Simulation summary

the aqueous cleavage of the Sc-O bond of ScF2(H2O)-OSc(OH)2(H2O) (a cluster model of Sc2O3) by HF with H3O⁺, 3 further explicit waters, etchant at 1 mol/L, its parts already together, a path on which the metal first binds the new group / LC-ωPBE-D3(BJ)/SMD//B3LYP-D4 (remark: this method missed its lab check; the change with temperature is unreliable; the metal has fewer neighbors than in many solids, so may react far more easily than its film; the metal may hold too few waters; ωB97M-V's barriers on metals are below measured ones; forms with a further bridge, which can be much lower, were left out) / log10 of the Eyring rate per bond in s⁻¹ (80 °C, 1 mol/L of preassociated etchant): 6.3
gas-phase dissociative ionization e⁻ + Ti(MeCp)I3 → TiI3⁺ + MeCp + 2 e⁻ / B2GP-PLYP-D3(BJ)//ωB97X-D3(BJ) (remark: not checked against measurements) / thermochemical threshold energy at 0 K: 11.62 eV
silicon (100) surface in the 2×1 reconstruction with one chlorine atom at each end of every dimer, etch step (*Si)2(*SiCl)Si• + COF2(g) → (*Si)2(*SiCl)SiF + COF(g) (the dangling bond taking F from COF2), periodic slab with a lateral area of 1.18 nm² / transition-state theory on HSE06-D3(BJ)//r2SCAN+rVV10 with a ωB97M-V cluster correction (remark: r2SCAN+rVV10 missed its lab check on barriers; semilocal DFT tends to lower or remove radicals' barriers) / log10 of the rate of crossing the barrier in s⁻¹ (from the gas at 1 Torr, per free site, 25 °C): -19.1 / log10 of the rate of crossing the barrier in s⁻¹ (from the gas at 1 Torr, per free site, 250 °C): -9.5 / log10 of the rate of crossing the barrier in s⁻¹ (from the gas at 1 Torr, per free site, 600 °C): -4.2
one chromium atom on an unsupported hexagonal BN monolayer with a 21.8° tilt boundary of five- and seven-membered rings, with B-B bonds, binding site reached from above the sheet / r2SCAN+rVV10 / Bader charge of Cr: 0.28 e / Hirshfeld moment of Cr: 5.36 μB / net spin moment: 6 μB / shortest Cr-B distance: 2.48 Å
unsupported 3-cation-layer HfO2 (101) slab cleaved from the tetragonal P42/nmc phase, indexed to lattice parameters 3.6, 3.6 and 5.2 Å, clean slab with relaxed in-plane lattice vectors, areas of the bulk-truncated slab / r2SCAN on r2SCAN+rVV10 geometries (remark: not checked against measurements; the film left that phase as it relaxed, and what it became depends on the search) / excess energy per surface area (mean of both faces, relative to the crystal): 1.052 J/m² / energy relative to the bulk monoclinic (P21/c) phase: 636.8 meV per cation / magnitude of the difference between its faces' vacuum levels: 0.00 eV
amorphous In-Ga-Zn oxide (In:Ga:Zn = 1:1:2), Ga atom (with a share of the trapped electrons; neighbours O at 1.83, 1.92 and 1.92 Å; nearest metal Zn at 2.57 Å; 4.31 Å from the defect) at interstitial H (charge -1; as a hydroxyl; nearest metals Zn at 2.4 Å, Zn at 2.5 Å, In at 2.7 Å, Zn at 2.8 Å and Zn at 3.3 Å) / r2SCAN (remark: a learned potential made the glass; metals trap two of the electrons, and in HSE06 such forms are almost never as stable as charge +1; includes a lasting rearrangement of the glass) / gain of s electrons in the atom's sphere (relative to the same atom without the defect): 0.08
H dissociation step SiH3OC(CH3)(CHC(CH3)(O))(ad) → SiH2OC(CH3)(CHC(CH3)(O))(ad) + H(ad) on the Si-terminated RhSi(011) slab (MnP-type bulk cell with b < a < c) / optB88-vdW//rev-vdW-DF2 (remark: the same calculation in rev-vdW-DF2 missed its lab check; the saddle is mainly another motion than the bond's breaking) / energy of the transition state relative to the gas-phase reactant: -2.02 eV
reactant complex of the gas-phase ligand exchange Ti(N(CH3)2)4 + AlCl3 → Ti(N(CH3)2)3Cl + Al(N(CH3)2)Cl2, multiplicity: singlet / ωB97X-D3(BJ) / Al-N distance (bond that the reaction forms): 1.92 Å / Al-N Mayer bond order (bond that the reaction forms): 0.65
vacuum-separated ZrO2 (100) slab containing 6 cation planes and constructed from the non-centrosymmetric orthorhombic structure (space group Pca2_1), 26 Å² surface cell with 2 O chemisorbed on each side in a peroxide configuration, polar along [001] / one-shot HSE06 on r2SCAN+rVV10 orbitals and geometries (remark: this method missed its lab check; the k-mesh can miss a band edge) / ionisation energy (from the bulk band edge, mean of both faces): 9.75 eV
the aqueous equilibrium [Ga(H2O)6]³⁺ + H2P2O7²⁻ ⇌ [Ga(H2P2O7)(H2O)4]⁺ + 2 H2O, ligand, in any protonation state: pyrophosphate / DLPNO-CCSD(T)/CBS//B3LYP-D4 plus ωB97M-V/SMD solvation with no outer waters (remark: the same calculation in ωB97M-V/SMD missed its lab check; the method's mean absolute error on like measurements is 9.5 log units) / log10 of the binding constant at 25 °C: 22.1
an O vacancy near the interface of amorphous Al2O3 on β-Ga2O3(-201), 1.1 Å into the β-Ga2O3 from interface 1, total charge +2, reaction: H in the O vacancy + H on a nearby anion → the vacancy + H2 / HSE06 (remark: one path at one site in one model; not checked against measurements) / reverse barrier: 0.22 eV
C solute at the Σ7(321)[-111] STGB of fcc Rh, area per solute atom of 0.81 nm² / r2SCAN (remark: this method missed its lab check) / segregation energy from an interstitial site in bulk Rh (negative if bound) (most stable site): -0.45 eV
zinc blende SiGe, vacancy–carbon complex (Va_Si–C_Si), an ordered alloy, charge +1, spin 1/2, about Cs symmetry, nucleus: C with 4 Ge at 2.07 to 2.09 Å, part of the defect, 2.07 Å from the atom with the most spin / r2SCAN on HSE06 geometries (remark: sensitive to the k-mesh; in a test radical the isotropic part was over 25% off the all-electron value) / isotropic ¹³C hyperfine coupling a: 35.6 MHz / axial ¹³C hyperfine coupling b (A∥ = a + 2b): 5.25 MHz
adlayer of NiCp on Ni/Si-terminated NiSi(010) (axes b < a < c), simulation cell of 1.16 nm² in the surface plane / RPBE//rev-vdW-DF2 (remark: not checked against measurements; a forced packing, past saturation) / mean formation energy per adsorbate (4.3 per nm², against Ni(s), CH4(g) and H2(g)): 6.83 eV
acid hydrolysis of the Si–C bond in Si(CH2SiH3)F2-CH2SiH3 (a cluster model of SiC or SiCO) by H3O⁺ in aqueous solution, 3 additional explicit water molecules, 1 M etchant, direct pathway without adduct formation / ωB97M-V/C-PCM//B3LYP-D4 (remark: this method missed its lab check; probably too high, as the hydronium must stay beside the bond) / Gibbs energy barrier at 25 °C (largest rise from the reactants or any minimum reached first): 190.8 kJ/mol / log10 of the Eyring rate per bond in s⁻¹ (25 °C, 1 mol/L of etchant): -20.6
D513 Ni2Al3(11-20) with one adsorbed C atom per cell, surface unit cell of area 135 Å² / r2SCAN + Boltzmann transport (remark: this method missed its lab check on pure metals) / diffuseness 1 - p of electron scattering (share of drift momentum lost, 0 if specular): 0.538 / added resistivity times thickness per surface of a thick film (averaged over current directions): 16.38 μΩ cm nm / added resistivity times thickness per surface of a thick film (current along [0001]): 19.09 μΩ cm nm / added resistivity times thickness per surface of a thick film (current along [1-100]): 13.65 μΩ cm nm / diffuse-scattering cross-section per defect: 61.4 Å² / rise in resistivity times thickness over the clean surface's, scaled to one defect per nm²: 18.66 μΩ cm nm
W (110), bare, tetrakis(dimethylamido)hafnium adsorbed on a full inhibitor layer of (diethylamino)trimethylsilane (bound by SiMe3(NEt2) → SiC7H18N* + ½ H2; 2.0 per nm²), less one molecule per cell,, 1.48 nm² slab cell, gas phase at 10 Pa / transition-state theory on rev-vdW-DF2//r2SCAN+rVV10 (remark: not checked against measurements; with estimated vibrations) / log10 of the equilibrium fractional coverage by the intact molecule, ignoring reactions (250 °C): -6.1
clean Si0.75Ge0.25(001)-(2×1) surface, pseudomorphically strained to Si (−1.0% strain), reaction GeH4(g) → GeH3* + H* (dissociative adsorption; GeH3 goes to the Ge atom and H to the Si atom) at the two atoms of one dimer (bare Si and bare Ge), 2.36 nm² slab cell / r2SCAN+rVV10 (remark: one random arrangement of the alloy) / zero-point correction to the adsorption energy before reaction: 0.03 eV
HfO2:Al (6.25 cat%) in the monoclinic P21/c phase with compensating V_O on 1.56% of sites, epitaxially strained to the (111) plane of the polar phase at +3% biaxial strain, in its own lowest-energy orientation, single Hf30Al2O63 SQS / HSE06 on r2SCAN+rVV10 geometries (remark: not checked against measurements) / theoretical band gap (counting any defect levels): 5.65 eV
densified SiO2 glass, reaction Si-O + H2O → Si-OH + H-O of one molecule with one Si-O bond, one bond chosen as representative, 1.63 Å long, coordination 4 O at the attacked Si and 2 Si at the leaving O, angle at that O 131° / r2SCAN+rVV10 (remark: this method missed its lab check on reaction energies; the glass is a bond-switching model; the attacked bond doesn't fully break) / reaction energy (from the free gas and the empty glass, negative if favourable): 0.69 eV
amorphous gallium zinc oxide with an atomic Ga:Zn ratio of 5:1, Ga atom (neighbours O at 1.83, 1.84, 1.85 and 1.91 Å; H at 1.94 Å; nearest metal Zn at 2.90 Å; 1.94 Å from the defect) at interstitial H (charge 0; as H on metal; nearest metals Zn at 1.9 Å, Ga at 1.9 Å, Ga at 2.2 Å, Ga at 2.9 Å and Zn at 2.9 Å) / r2SCAN (remark: a learned potential made the glass; this method's Ga and In couplings were 30 to 70% too small in two measured radicals; the isotropic part lacks core polarization; this form is never the stable one in HSE06) / isotropic ⁶⁹Ga hyperfine coupling: -77.3 MHz / principal ⁶⁹Ga hyperfine value (smallest in size): -60.0 MHz / principal ⁶⁹Ga hyperfine value (middle in size): -84.0 MHz / principal ⁶⁹Ga hyperfine value (largest in size): -87.8 MHz
hydrogen interstitial (H_i) in a-In-Ga-Zn-O with In:Ga:Zn = 5:1:6, 162-atom cell, configuration 7 / DD-PBE0 (remark: a learned potential made the glass; the activation energy is too high, to judge by measurements) / long-range migration barrier from the deepest site (charge +1): 1.23 eV
gaseous In(C4H7)3 (C4H7 has SMILES C=C([CH2-])C), from the crystal with space group P21/c, 4 formula units per primitive cell / rev-vdW-DF2 / dipole moment: 1.57 D
bare β-Si3N4(0001), C atom (in C3H8N; bonded to 2 H, N and C) of the adsorbed product of the step Hf(NEtMe)4 → Hf(NEtMe)3* + NEtMe*, coverage 0.67 per nm² / r2SCAN ΔSCF on r2SCAN+rVV10 geometries (remark: not checked against measurements; the surface is metastable, as it has a lower form; the product may have lower forms) / core-level C 1s binding-energy shift (relative to C bonded to 2 H, N and C in gaseous Hf(NEtMe)4): 0.02 eV / initial-state part of the C 1s shift (relative to C bonded to 2 H, N and C in gaseous Hf(NEtMe)4): 1.11 eV / final-state (screening) part of the C 1s shift (relative to C bonded to 2 H, N and C in gaseous Hf(NEtMe)4): -1.09 eV
the aqueous cleavage of the Nb-O bond of NbO(OH)2-ONbO(OH)2 (a cluster model of Nb2O5) by F⁻, 3 further explicit waters, etchant at 1 mol/L, a path on which the metal first binds the new group / PBE0-D3(BJ)/SMD//B3LYP-D4 (remark: this method missed its lab check; the change with temperature is unreliable; the metal has fewer neighbors than in many solids, so may react far more easily than its film; the metal may hold too few waters; ωB97M-V's barriers on metals are below measured ones; forms with a further bridge, which can be much lower, were left out) / log10 of the Eyring rate per bond in s⁻¹ (80 °C, 1 mol/L of etchant): 6.4
N adlayer on the Si-terminated t-WSi2(112) surface, simulation cell of 1.24 nm² in the surface plane / r2SCAN+rVV10//rev-vdW-DF2 (remark: not checked against measurements; the surface itself rearranges; may be far too high, as forms that rebuild the surface were set aside) / mean formation energy per adsorbate (12.1 per nm², against N2(g)): -0.82 eV / mean formation energy per adsorbate (12.9 per nm², against N2(g)): -0.77 eV
interstitial N at the C54-TiSi2(001)/Ti-terminated TiN(111) coincidence interface, one solute per 1.38 nm² of interface, 7:19 surface-cell match, rotation angle 4.2°, TiN under -3.1% and -3.6% in-plane strain, a shortest, c longest / r2SCAN (remark: this method missed its lab check; an idealized interface, with no sites tried inside the TiN; may not be fully relaxed; the host has moments that may be an artifact; the interface was relaxed in a higher electronic state; the conductor would break within itself first) / Rice-Wang change in the work of separation per solute atom (negative if embrittling) (solute on the TiN fracture surface): -0.72 eV / change in the work of separation per area (solute on the TiN fracture surface): -0.08 J/m²
Ta(C2H5)F4* + H* → TaF4* + C2H6* on Al-terminated Al3Ta(110) / optB88-vdW//rev-vdW-DF2 (remark: the same calculation in rev-vdW-DF2 missed its lab check; a lower minimum lies just before the saddle) / activation barrier from the separately adsorbed reactants: 0.47 eV
reaction of the OH⁻ anion with Si(OH)F2–OSi(OH)3 (model compound for SiO2) that cleaves the Si–O linkage in water, extra explicit waters: 3, etchant: 1 M, mechanism: associative / ωB97M-V/SMD//B3LYP-D4 (remark: this method missed its lab check; the change with temperature is unreliable) / Gibbs energy barrier at 80 °C (largest rise from the reactants or any minimum reached first): 59.3 kJ/mol / log10 of the Eyring rate per bond in s⁻¹ (80 °C, 1 mol/L of etchant): 4.1
the gas-phase reaction CH3CH(CH3)NCH2 → CH3CHCH2 + CH2NH / rev-vdW-DF2//PBE0-D3(BJ) (remark: not checked against measurements) / reaction enthalpy at 298 K: 93.4 kJ/mol
dangling bond on a Ge atom bound to three Si atoms in the vicinity of the unstrained Si0.75Ge0.25(001)–SiO2 interface, 0.5 Å into the Si0.75Ge0.25 from interface 2, total charge 0, reaction: Ge• + H2 → Ge-H + H / r2SCAN+rVV10 (remark: one path at one site in one model; the end was held apart, and is no minimum; the same calculation in HSE06 missed its lab check) / reaction energy (final less initial state): 1.41 eV
amorphous Al2O3 with 7.2 OH per nm², C atom (in C3H9Si; bonded to 3 H and Si; one of 3 alike) of reacted SiMe3Cl (split into C3H9Si (on O) and Cl (with no bond to the surface)), coverage 0.90 per nm² / r2SCAN ΔSCF on r2SCAN+rVV10 geometries (remark: its lab check passed, but had no case like this; one small patch, and a learned potential made the glass; the surface is metastable, as it has a lower form; other products may be lower) / core-level C 1s binding energy (from the vacuum level of the adsorbate-free surface, calibrated to one measured line): 289.16 eV